DFT results

Formula & Case & Theory & Remark & EA [eV] \\
\hline
Ga2TeSe & 2D sheet & DFT-r2SCAN & doubtful & 3.7 \\
Zr2Se3S & 2D sheet, +3% in-plane biaxial strain & DFT (LDA) & - & 5.4 \\
plumbous chloride & 2D sheet, +4.5% in-plane biaxial strain & DFT-PBE & - & 4.4 \\
bismuth thiobromide & 2D sheet & DFT-r2SCAN & - & 5.0 \\